Simulation summary

When an S atom (bonded to H and C, and to Cu of the surface) of intact adsorbed EtSH on clean Cu<sub>2</sub>O(111) (adsorbed at a surface density of 0.81 × 10¹⁴ per cm²) is calculated with r²SCAN ΔSCF on r²SCAN+rVV10 geometries (remark: not checked against measurements; another termination may be more stable; the surface is metastable, as it has a lower form), the initial-state part of the S 2p3/2 shift (relative to S bonded to H and C in gaseous EtSH) is 2.47 eV.